Computed values

| formula | space group | system | functional | E_form [eV atom⁻¹] | experiment |
|---|---|---|---|---|---|
| ZnAl2Te4 | I-4 | - | r²SCAN+rVV10 | -0.6 | - |
| γ′-trinickel aluminide | - | spin polarization neglected | r²SCAN | -0.4 | Ni3Al (L1_2, Pm-3m): formation enthalpy = -37.5 kcal/mol |
| Sb2OSe2 | C2/m | - | r²SCAN+rVV10 | -0.7 | - |
| SnSe | R3m | - | r²SCAN+rVV10 | -0.4 | SnSe (Pnma): formation enthalpy = -88.7 kJ/mol (298.15 K) |
| orthorhombic Hf3BN2 | #63 | - | r²SCAN | -1.5 | - |
| trigonal CrInTeO6 | #150 | - | r²SCAN | -1.7 | - |
| monoclinic Re6Cs4S13 | #15 | - | r²SCAN+rVV10 | -0.9 | - |
| orthorhombic Zn2CdO3 | #44 | - | r²SCAN | -1.5 | - |
| rhombohedral ordered Hg0.2Cd0.8S | #160 | - | HSE06 | -0.7 | - |
| monoclinic Mg4Fe3GaO16B4 | #6 | - | r²SCAN+U | -2.5 | - |
| tetragonal ordered Mg0.2Zn0.8Se | #82 | - | HSE06 | -1.0 | - |
| trigonal V2ZrK2O8 | #147 | - | r²SCAN+U | -2.7 | - |
| orthorhombic Ru3Y2Ge5 | #72 | - | r²SCAN | -0.7 | - |
| rhombohedral ZnHgTeSe | #160 | - | HSE06+D3 | -0.4 | - |
| scandium orthoaluminate perovskite | - | - | PBE0 | -3.4 | - |
| AlS | P63/mmc | - | HSE06+D3 | -1.0 | - |